DFT results

DFT (r2SCAN) predicts that the (110) surface of ZrTe [I41md] has a γ_surf of 1.1 J m⁻².

DFT (r2SCAN) gives the ScW2Re2C4(10-10) surface [P63mc] a γ_surf of 2.5 J m⁻².

r2SCAN+rVV10 predicts that the (11-22) surface of Sc2MnCo3 [P63/mmc] has a γ_surf of 2.2 J m⁻².

r2SCAN+rVV10 gives the (211) surface of CdIn2SnBi4 [I-42m] a γ_surf of 0.5 J m⁻².

r2SCAN+U gives the (10-10) surface of MnSiO3 [R-3] a γ_surf of 1.0 J m⁻².

r2SCAN+rVV10 gives the silicon tetrafluoride(100) surface [I-43m] a γ_surf of 0.1 J m⁻².

DFT (r2SCAN) gives the (100) surface of TiCu2Au [Pmmn] a γ_surf of 1.8 J m⁻².

DFT (r2SCAN) predicts that the Sc3CoC4(100) surface [Immm] has a γ_surf of 2.3 J m⁻².

r2SCAN+rVV10 predicts that the BaIn2BiSb(110) surface [P2/m] has a γ_surf of 0.6 J m⁻².

DFT (r2SCAN) gives the Mn2CuAl(110) surface [Fm-3m] a γ_surf of 1.6 J m⁻².

DFT-PBEsol predicts that the Heusler Co2TiSn(111) surface has a γ_surf of 2.3 J m⁻².

DFT (r2SCAN) predicts that the ZrTi2Mn3(01-12) surface [R3m] has a γ_surf of 1.9 J m⁻².

DFT (r2SCAN) gives the lanthanum tantalum oxynitride(001) surface [Pna21] (remark: may be polar) a γ_surf of 1.6 J m⁻².

DFT (r2SCAN) predicts that the Na3VO4·3H2O(10-11) surface [R3] has a γ_surf of 0.6 J m⁻².

DFT (r2SCAN) predicts that the Zr2GaC MAX phase(20-21) surface has a γ_surf of 1.9 J m⁻².

DFT (r2SCAN) gives the B2 TiCo(211) surface a γ_surf of 2.6 J m⁻².

DFT (r2SCAN) predicts that the hexagonal cesium magnesium chloride(11-20) surface [P63/mmc] has a γ_surf of 0.2 J m⁻².

DFT (r2SCAN) predicts that the Li5MgMn2N3S(010) surface [Pc] (remark: may be polar) has a γ_surf of 1.0 J m⁻².

DFT (r2SCAN) predicts that the Fr2CsAu3Bi2(0001) surface [R-3m] (remark: may be polar) has a γ_surf of 0.2 J m⁻².

r2SCAN+rVV10 gives the half-Heusler LiInSn(331) surface [F-43m] a γ_surf of 0.7 J m⁻².

DFT (r2SCAN) predicts that the (001) surface of LaYCo4B4 [P4/mmm] (no spin) has a γ_surf of 1.6 J m⁻².

DFT (r2SCAN) predicts that the (21-31) surface of Bi3ZrIr4O14 [R-3m] has a γ_surf of 1.3 J m⁻².

r2SCAN+rVV10 predicts that the (11-23) surface of Hg3AsSe4I [P63mc] has a γ_surf of 0.4 J m⁻².

DFT (r2SCAN) gives the Mn2IrPt(111) surface [P4/mmm] a γ_surf of 2.0 J m⁻².

DFT (r2SCAN) predicts that the Re2FeB(10-10) surface [P63/mmc] has a γ_surf of 2.0 J m⁻².

DFT (r2SCAN) gives the (21-30) surface of IrB [P-6m2] a γ_surf of 2.2 J m⁻².

DFT (r2SCAN) gives the Cs4CuAu3Ge4S16(112) surface [Cmmm] a γ_surf of 0.3 J m⁻².

DFT (r2SCAN) gives the Ti2MoFe6(01-12) surface [R-3m] a γ_surf of 2.6 J m⁻².

DFT (r2SCAN) predicts that the LiGe2P3(001) surface [Cmc21] (remark: may be polar) has a γ_surf of 0.7 J m⁻².

DFT (r2SCAN) predicts that the (111) surface of Ti4Cr2InSn [P-4m2] has a γ_surf of 1.8 J m⁻².

DFT (r2SCAN) predicts that the Rb4KBaMg8Ga8(NO)F48·2H2O(-111) surface [P1] (remark: may be polar) has a γ_surf of 0.7 J m⁻².

DFT (r2SCAN) predicts that the Y2VMnC3(001) surface [C2/m] has a γ_surf of 1.5 J m⁻².